When the Ga_Si substitutional defect near the Si3N4/Al0.25Ga0.75N interface, polar-face model (1.9 Å into amorphous Si3N4 from interface 1 (metal-polar Al0.25Ga0.75N(0001)/Si3N4), site bonded to 4 N) is calculated with r2SCAN (remark: one site in one model; a metastable level in HSE06; the glass itself may hold the carrier; the defect moves or rebonds away from this site; the same calculation in HSE06 missed its lab check), the transition level above valence band of Al0.25Ga0.75N (0/-1) is 0.74 eV.